{"compound": "β-Si3N4(0001) with 6.0 NH2 and 6.0 NH per nm²", "system": "band of the symmetric N-H stretch of weakly hydrogen-bonded NH2 bonded to Hf and Si (2 modes per cell) at the reacting site after the step N-H* + N-HfCl3* → (N)2HfCl2* + HCl (earlier: HfCl4 binds at N-H and loses Cl as HCl), 1.5 nm² cell", "method": "rev-vdW-DF2", "remark": "not checked against measurements; the product may have lower forms", "IR intensity per cell with the field normal to the surface [km/mol]": 3.6}